crystal  symmetry  case  functional  remark  result
NbC2  P63/mmc  -  DFT (LDA)  doubtful: it includes the strain energy of another functional's geometry  E_f 0.70 eV per atom
monoclinic CdHgZnSe3  Cm  -  DFT-HSE06  -  mean atomic volume 27.0 A^3/atom
tetragonal Au2Ag2SnBi (100) surface  I4mm  8.3 Å film  SG4  -  DOS within ~0.2 eV of EF 0.423 states/eV per atom
Nb2FeGa3  P63/mmc  (10-10) surface, 13.1 Å film  DFT-r2SCAN  -  DOS within ~0.2 eV of EF 0.537 states/eV per atom; electron spin polarization in an energy window around EF -14.01 %; highest spin magnetic moment among all atomic sites 2.135 μ_B
orthorhombic W2Ru2Cu3Ni  Fmmm  -  DFT-r2SCAN  -  B0 252 GPa
trigonal Na3InCl6 (0001) surface  -  6.2 Å film  DFT-r2SCAN  -  conduction band minimum below the vacuum level 2.47 eV
orthorhombic Ti5C4O (001) surface  Immm  7.6 Å film  r2SCAN+rVV10  -  specific surface energy 3.87 J m⁻²
orthorhombic iron tetraboride  -  Al_B center (6-fold site), 1 in 32  DFT (LDA)  doubtful: it includes the strain energy of another functional's geometry  substitution energy E_sub 2.57 eV
monoclinic InBiS2 (010) surface  C2/m  9.3 Å film  DFT-r2SCAN  -  average nearest-neighbor distance 2.583 Å; slab thickness d between the centres of the outermost atoms 7.975 Å; shortest nearest-neighbor distance 2.454 Å
SrMg2H6  P-31m  -  DFT-PBEsol  -  B0 38 GPa
orthorhombic VCoGe (010) surface  Pnma  3.6 Å film  CHGNet 0.3.0 (machine-learned potential)  -  specific surface energy 1.19 J m⁻²
monoclinic ordered InSe0.75S0.25  P2/m  nanosheet, 2 layers  r2SCAN+D3(BJ)  -  cleavage energy 0.27 J m⁻²
monoclinic HfNb6Mo2 (001) surface  C2/m  9.3 Å film  DFT-r2SCAN  -  E_vac − EF 3.56 eV
tetragonal IrRhNi2  I-4m2  -  DFT-PBEsol  -  DOS within ~0.2 eV of EF 1.283 states/eV per atom; Fermi velocity averaged over the Fermi surface 2.993 10⁵ m/s; modulus of rigidity (Hill average) 135.8 GPa; E_Hill 352.5 GPa; elastic constant C11 400.7 GPa; elastic constant C12 242.8 GPa
PtPd2Ag3  P-3m1  Cu substituting for Pd (next to 6 Ag and 6 Pd), 25% Cu  DFT-PBEsol  doubtful  DOS within ~0.4 eV of EF 0.498 states/eV per atom
monoclinic TiIrZn2  P2_1/m  -  PET-MAD-S 1.6 (machine-learned potential)  -  frequency of the lowest Γ-point optical mode (negative values denote imaginary frequencies) 58.51 cm-1